Computed values

We ran MS2 on Al$_{5}$C$_{3}$N in P6$_{3}$/mmc (-1% uniaxial strain along [0001]) and found that its m$_{e}$* is 0.35 mₑ.